RhCl(PF3)2(a) → Rh(PF3)2(a) + Cl(a) on the Rh(211) surface with a preadsorbed aluminum density of 5.6 atoms/nm², 1.78 nm² cell by harmonic transition-state theory on r2SCAN+rVV10//rev-vdW-DF2 (remark: the same calculation in rev-vdW-DF2 missed its lab check on clean surfaces' barriers; an adsorbed state may be short-lived; it may split as it lands; the slab's lower magnetic state isn't used; may be too fast, as any rise to the separated fragments isn't counted) -> log10 of the forward rate constant in s⁻¹ (200 °C) 12.0, log10 of the forward rate constant in s⁻¹ (300 °C) 12.1, log10 of the forward rate constant in s⁻¹ (400 °C) 12.1
Al(CH<sub>3</sub>)<sub>3</sub>(ads) → Al(CH<sub>3</sub>)<sub>2</sub>(ads) + CH<sub>3</sub>(ads) on RuAl(100) (Al termination, Cl precoverage 5.6 nm⁻²), slab cell with a surface area of 1.07 nm² by harmonic transition-state theory on rev-vdW-DF2 (remark: this method missed its lab check on clean surfaces' barriers; the search may have missed a lower arrangement of the layer) -> log10 of the forward rate constant in s⁻¹ (200 °C) 8.5, log10 of the forward rate constant in s⁻¹ (300 °C) 9.5, log10 of the forward rate constant in s⁻¹ (400 °C) 10.2, log10 of the backward rate constant in s⁻¹ (300 °C, per site at unit coverages) 6.8, log10 of the reaction probability per collision from the gas (300 °C, if the layer doesn't block it) 0.0